{"formula": "MgAl2C2(0001) [P-3m1] on a SrBi2O4(100) [C2/m] substrate", "xc": "r²SCAN+rVV10", "work of separation per unit area [J/m^2]": 0.48, "d_min (film–substrate) [angstrom]": 1.90, "interfacial dipole [eV]": 1.72}
{"formula": "Ag(001) on Sb2O3(100) (valentinite structure)", "xc": "r²SCAN+rVV10", "remark": "this method failed a lab check: a work of adhesion's change between two substrates", "interface separation energy [J/m^2]": 0.39, "work of adhesion (capped at twice the metal surface energy) [J/m^2]": 0.39, "contact angle [deg]": 135}
{"formula": "Hf3AlN(021) [Cmcm] on a titanium trisulfide (001) [P21/m] substrate", "xc": "r²SCAN+rVV10", "remark": "this method failed a lab check: work of separation", "work of separation per unit area [J/m^2]": 2.69}
{"formula": "Ta4AlC3(0001) [P63/mmc] on an Y6WO12(11-20) [R-3] substrate", "xc": "r²SCAN+rVV10", "remark": "this method failed a lab check: work of separation", "work of separation per unit area [J/m^2]": 1.39}
{"formula": "ditungsten carbide (111) [Pbcn] on a molybdenum(110) [Im-3m] substrate", "xc": "r²SCAN+rVV10", "work of separation per unit area [J/m^2]": 5.04, "d_min (film–substrate) [angstrom]": 2.19, "contact potential difference [eV]": -0.28}
{"formula": "vanadium diboride (10-11) [P6/mmm] on a SrMg2N2(0001) [P-3m1] substrate", "xc": "r²SCAN+rVV10", "remark": "this method failed a lab check: work of separation", "work of separation per unit area [J/m^2]": 1.08}
{"formula": "manganese selenide (100) [Fm-3m] on a germanium selenide (001) [Pnma] substrate", "xc": "r²SCAN+rVV10", "work of separation per unit area [J/m^2]": 0.43, "d_min (film–substrate) [angstrom]": 2.68, "interfacial dipole [eV]": 0.21}
{"formula": "gold(110) [Fm-3m] on a copper aluminum ditelluride (110) [I-42d] substrate", "xc": "r²SCAN+rVV10", "remark": "this method failed a lab check: work of separation", "work of separation per unit area [J/m^2]": 1.24}